First-principles data

Within HSE06, a (100) film of Au3Sn4 (about 8 Å thick (on the ordered crystal's own axes), with In for the outermost Sn) is found to have a density of states within about 0.2 eV of the Fermi energy of 0.352 states/eV per atom.

Within HSE06, TaMo<sub>2</sub>CN<sub>2</sub> [P-6m2] is found to have a density of states within about 0.2 eV of the Fermi energy of 0.260 states/eV per atom.

Within PBEsol, a (110) slab of CuAl<sub>5</sub> [Pmmm] (9.0 Å film) (remark: doubtful) is found to have a density of states within about 0.2 eV of the Fermi energy of 0.460 states/eV per atom.

Within HSE06, a (11-20) slab of BaPd<sub>2</sub>Au [R-3m] (4.6 Å film) is found to have a density of states within about 0.2 eV of the Fermi energy of 0.454 states/eV per atom.